Simulation summary

Crystal	Symmetry	Functional	Result
Sb2Se	P2/m, #10	r2SCAN+rVV10	electron occupation of the 5s subshell per antimony atom 1.8; band center ε_5s − EF of occupied Sb states -9.18 eV; electron occupation of the 5p subshell per antimony atom 3.0; band center ε_5p − EF of occupied Sb states -3.53 eV; electron occupation of the 4p subshell per selenium atom 4.4; band center ε_4p − EF of occupied Se states -3.46 eV
Eu2SiN3	Cmce, #64	r2SCAN meta-GGA	R at λ = 450 nm 19 %; R at λ = 550 nm 19 %; R at λ = 633 nm 22 %; R at λ = 650 nm 22 %
LaSc2P3	P-3m1, #164	r2SCAN meta-GGA	modulus of rigidity 56.5 GPa; Young's modulus of elasticity 140 GPa; Poisson's ratio ν 0.24; density 4.12 g/cm3; bulk modulus B 90.1 GPa; universal elastic anisotropy (AU) 0.39
SrPd2Sb	Pna21, #33	r2SCAN meta-GGA	electron occupation of the 4d subshell per palladium atom 9.5; band center ε_4d − EF of occupied Pd states -3.01 eV; electron occupation of the 5s subshell per antimony atom 1.6; band center ε_5s − EF of occupied Sb states -10.09 eV; electron occupation of the 5p subshell per antimony atom 3.8; band center ε_5p − EF of occupied Sb states -3.44 eV
Ta2RuPdSn2	I-42d, #122	r2SCAN meta-GGA	B0 171 GPa
La6MgRu2	C2/m, #12	r2SCAN meta-GGA	formation energy -0.23 eV per atom
AuZn2Ga8	C2/m, #12	r2SCAN meta-GGA	interband ε2 at 3 eV 16; interband ε2 at 5 eV 3.4
Y2ScPt9	P4/mmm, #123	r2SCAN meta-GGA	Fermi-level density of states 0.74 per eV per atom
Ba2AgZn3Ge4	P-4m2, #115	r2SCAN meta-GGA	free-carrier plasma energy without interband screening 3.99 eV; smallest eigenvalue of the unscreened plasma frequency tensor 3.05 eV; lowest plasmon energy ħω_pl 11.94 eV; absorptance averaged over the solar spectrum in the opaque limit 43 %; light transmittance τv of a 10 nm layer 28 %; width of the hyperbolic frequency range 0.04 eV
PbSiSe3	C2/m, #12	r2SCAN+rVV10 shifted to the HSE06 gap	RI at 589 nm (14° from the c axis) 2.86; n(589 nm) at 18° from the a axis 2.99; refractive index nb at 589 nm 3.11
BaCeBr6	Cc, #9	r2SCAN+rVV10 shifted to the HSE06 gap	refractive index extrapolated to infinite wavelength 1.94; clamped-ion dielectric permittivity ε(∞) 3.77; real part of the complex refractive index at 589 nm 2.09; birefringence in the long-wavelength limit 0.050; 589 nm birefringence 0.067; direct absorption edge (α = 1 μm⁻¹) 2.59 eV
Sc3NiRu2	Cmmm, #65	r2SCAN meta-GGA	Vzz at the Ni nucleus 2.73 ×10²¹ V/m²; η of the EFG at Ni 0.01; magnitude of the Ni quadrupole coupling constant 10.7 MHz; max. NQR freq. (Ni) 5.36 MHz; Vzz at the Ru nucleus -2.09 ×10²¹ V/m²; η of the EFG at Ru 0.47
C40H20F8N4O8	P-1	r2SCAN+rVV10	mean Bader effective charge QB of C 0.41 e; mean Bader effective charge QB of H 0.21 e; mean Bader effective charge QB of O -1.24 e; mean Bader effective charge QB of N -1.33 e; mean Bader effective charge QB of F -0.68 e
Sc2CoPt	P4/mmm, #123	r2SCAN meta-GGA	real permittivity ε′ at 633 nm 1.9; imaginary dielectric function ε2(633 nm) 14
LaGeSbO6	P312, #149	r2SCAN meta-GGA	bulk modulus divided by modulus of rigidity 2.40; longitudinal speed of sound 6.33 km s⁻¹; transverse wave speed cT 3.28 km s⁻¹; vm 3.67 km s⁻¹; Debye temperature TD 461 K; κL,min 1.3 W/mK
KV3F9	Amm2, #38	r2SCAN+U	magnetization 0.43 T; Fermi-level spin polarization 100 %